Q: What does r2SCAN meta-GGA give for interstitial C next to interstitial N in 4H-SiC (P63mc) (4H polytype, charge +1, Cs symmetry)?
A: The smallest bond length r(C–C) in the defect center is 1.343 angstrom, the nitrogen–carbon bond distance in the defect center is 1.427 angstrom and the total spin moment m$_{spin}$ is 0 μ_B.